Relaxed structures from a DFT study of Mg at the Σ9 (114)[1-10] symmetric tilt grain boundary in bcc W

They can include metastable forms and reference structures, such as a clean host or a free molecule. Learned potentials proposed many of the starting structures, and made any amorphous part.

A bicrystal and its third vector (MgW135), relaxed in r2SCAN:
136
Lattice="8.9633 0 0 0 9.507 0.005 0 0.0136 26.111" pbc="T T T"
W 3.362 2.418 0.054
W 7.842 2.418 0.054
W 1.12 7.172 0.054
W 5.602 7.179 0.054
W 1.12 4.503 0.34
W 5.602 4.509 0.336
W 3.359 9.261 0.337
W 7.845 9.261 0.337
W 1.12 1.888 1.448
W 5.602 1.889 1.448
W 3.361 6.641 1.447
W 7.843 6.641 1.447
W 3.361 4.044 2.115
W 7.843 4.043 2.116
W 1.12 8.797 2.116
W 5.602 8.797 2.118
W 3.36 1.348 2.862
W 7.841 1.349 2.863
W 1.119 6.102 2.86
W 5.601 6.102 2.862
W 1.119 3.48 3.603
W 5.601 3.48 3.603
W 3.36 8.235 3.603
W 7.842 8.235 3.604
W 1.119 0.82 4.366
W 5.601 0.82 4.366
W 3.361 5.573 4.364
W 7.841 5.573 4.364
W 3.362 2.944 5.092
W 7.841 2.944 5.093
W 1.12 7.697 5.092
W 5.601 7.699 5.093
W 3.359 0.305 5.843
W 7.844 0.305 5.843
W 1.12 5.058 5.84
W 5.602 5.059 5.842
W 1.12 2.418 6.596
W 5.602 2.418 6.598
W 3.361 7.175 6.596
W 7.843 7.175 6.596
W 3.361 4.531 7.34
W 7.843 4.531 7.341
W 1.12 9.282 7.345
W 5.601 9.287 7.345
W 3.359 1.898 8.079
W 7.844 1.898 8.08
W 1.12 6.653 8.076
W 5.602 6.652 8.076
W 1.121 4.015 8.811
W 5.602 4.021 8.82
W 3.363 8.774 8.821
W 7.841 8.774 8.821
W 1.12 1.353 9.599
W 5.602 1.356 9.598
W 3.363 6.108 9.581
W 7.84 6.108 9.581
W 3.364 3.493 10.339
W 7.84 3.493 10.339
W 5.601 8.231 10.341
W 1.12 8.223 10.356
W 3.391 0.796 11.025
W 7.812 0.796 11.025
W 1.12 5.521 11.009
W 5.602 5.548 11.025
W 1.12 2.97 11.742
W 5.603 2.981 11.746
W 3.362 7.694 11.743
W 7.841 7.696 11.743
Mg 1.122 0.284 13.11
W 3.369 2.376 13.118
W 7.837 2.373 13.119
W 1.12 6.97 13.117
W 5.602 7.094 13.103
W 5.603 0.255 13.391
W 3.371 5.023 13.401
W 7.835 5.022 13.394
W 1.122 2.901 14.527
W 5.604 2.913 14.499
W 3.353 7.649 14.499
W 7.853 7.648 14.5
W 3.386 0.757 15.21
W 7.821 0.756 15.212
W 1.121 5.474 15.212
W 5.603 5.502 15.191
W 3.365 3.436 15.941
W 7.842 3.435 15.941
W 1.121 8.194 15.906
W 5.604 8.175 15.919
W 1.122 1.302 16.676
W 5.603 1.299 16.654
W 3.364 6.057 16.667
W 7.843 6.057 16.667
W 1.121 3.963 17.447
W 5.603 3.963 17.432
W 3.365 8.718 17.435
W 7.842 8.718 17.435
W 3.36 1.842 18.173
W 7.846 1.842 18.173
W 1.122 6.595 18.163
W 5.604 6.596 18.164
W 3.362 4.481 18.916
W 7.843 4.481 18.916
W 1.121 9.229 18.912
W 5.602 9.234 18.906
W 1.121 2.365 19.668
W 5.603 2.365 19.662
W 3.362 7.119 19.662
W 7.842 7.119 19.662
W 3.36 0.254 20.414
W 7.845 0.254 20.414
W 1.121 5.008 20.413
W 5.602 5.009 20.412
W 5.603 7.641 21.149
W 3.364 2.888 21.152
W 7.841 2.888 21.152
W 1.121 7.639 21.15
W 1.121 0.764 21.889
W 5.602 0.763 21.888
W 3.364 5.519 21.89
W 7.842 5.518 21.89
W 1.121 3.43 22.659
W 5.602 3.428 22.653
W 3.361 8.181 22.653
W 7.844 8.181 22.653
W 3.361 1.292 23.419
W 7.842 1.293 23.42
W 1.121 6.048 23.417
W 5.602 6.048 23.418
W 3.362 4.004 24.097
W 7.843 4.004 24.097
W 1.121 8.758 24.096
W 5.603 8.757 24.093
W 1.12 1.829 24.808
W 5.602 1.828 24.807
W 3.361 6.584 24.808
W 7.843 6.584 24.808

A bicrystal and its third vector (MgW67), relaxed in r2SCAN:
68
Lattice="6.7224 -4.7535 -0.007 2.2408 4.7535 0.0071 0.0003 0.0391 26.1275" pbc="T T T"
W 5.604 -2.33 0.052
W 3.363 2.422 0.059
W 3.364 -0.246 0.327
W 7.841 -0.241 0.333
W 1.123 1.892 1.45
W 5.604 1.889 1.451
W 1.123 -0.706 2.112
W 5.604 -0.708 2.113
W 5.604 -3.402 2.858
W 3.365 1.352 2.865
W 3.363 -1.27 3.601
W 7.846 -1.271 3.599
W 1.123 0.823 4.367
W 5.605 0.822 4.367
W 5.604 -1.806 5.089
W 3.365 2.946 5.095
W 3.362 0.308 5.845
W 7.847 0.307 5.847
W 3.365 -2.333 6.593
W 7.845 -2.33 6.592
W 1.124 -0.22 7.337
W 5.605 -0.219 7.338
W 5.608 -2.852 8.075
W 3.361 1.901 8.081
W 3.366 -0.737 8.81
W 7.842 -0.732 8.819
W 1.121 1.355 9.595
W 5.607 1.354 9.598
W 5.605 -1.277 10.324
W 3.365 3.486 10.345
W 3.401 0.796 11.022
W 7.818 0.803 11.032
W 3.368 -1.79 11.746
W 7.852 -1.79 11.748
W 5.581 -2.387 13.131
Mg 1.12 0.318 13.142
W 3.407 2.283 13.14
W 5.491 0.248 13.165
W 3.367 -1.795 14.517
W 7.85 -1.791 14.516
W 7.818 0.803 15.245
W 3.398 0.793 15.256
W 5.605 -1.28 15.944
W 3.362 3.487 15.935
W 5.605 1.349 16.679
W 1.121 1.35 16.684
W 7.841 -0.735 17.449
W 3.365 -0.741 17.457
W 5.608 -2.857 18.188
W 3.36 1.895 18.197
W 1.122 -0.223 18.928
W 5.604 -0.221 18.928
W 3.364 -2.337 19.674
W 7.845 -2.335 19.676
W 3.361 0.308 20.435
W 7.847 0.307 20.434
W 5.603 -1.811 21.165
W 3.365 2.941 21.174
W 1.123 0.818 21.91
W 5.604 0.817 21.91
W 3.362 -1.272 22.666
W 7.846 -1.273 22.669
W 5.604 -3.408 23.432
W 3.365 1.345 23.439
W 1.123 -0.696 24.112
W 5.605 -0.696 24.111
W 1.122 1.884 24.828
W 5.604 1.882 24.829

A bicrystal and its third vector (MgW33), relaxed in r2SCAN:
34
Lattice="4.4816 0 -0.0002 -2.2408 4.7535 0.0069 -0.0014 0.0371 26.1621" pbc="T T T"
W -1.121 2.418 0.055
W 1.119 4.51 0.343
W 1.119 1.887 1.45
W -1.121 4.041 2.118
W 3.361 1.348 2.864
W 1.12 3.48 3.608
W 1.12 0.821 4.367
W -1.12 2.946 5.095
W 3.362 0.308 5.844
W 1.121 2.422 6.6
W -1.12 4.534 7.34
W 3.362 1.904 8.074
W 1.121 4.021 8.819
W 1.121 1.352 9.605
W -1.12 3.472 10.335
W 3.361 0.814 11.016
W 1.12 2.964 11.77
Mg 1.119 0.306 13.152
W 3.359 2.292 13.155
W 1.117 2.96 14.54
W 3.357 0.812 15.291
W -1.124 3.469 15.975
W 1.116 1.347 16.703
W 1.116 4.016 17.492
W 3.357 1.897 18.233
W -1.125 4.531 18.968
W 1.116 2.418 19.711
W 3.357 0.308 20.464
W -1.125 2.941 21.202
W 1.116 0.816 21.939
W 1.116 3.477 22.703
W 3.357 1.343 23.468
W -1.124 4.052 24.147
W 1.117 1.878 24.858
